Computed values

| Formula | Space group | Case | Theory | Computed bandgap energy [eV] |
|---|---|---|---|---|
| Ti$_{3}$Cu$_{2}$In$_{3}$ | P$\bar{6}$2m | biaxially strained by -0.8% in the (0001) plane | HSE06 hybrid DFT | 0.0 |
| CaLiGa$_{3}$ | I$\bar{4}$m2 | at the lattice parameters of CaZnGa$_{3}$ | HSE06 hybrid DFT | 0.0 |
| Co$_{3}$PtNi$_{2}$ | P2/m | +0.75% uniaxial strain parallel to [010] | HSE06 hybrid DFT | 0.0 |
| TiFe$_{3}$Al$_{2}$ | P4/mmm | biaxially strained by -2.4% in the (001) plane | AM05 | 0.0 |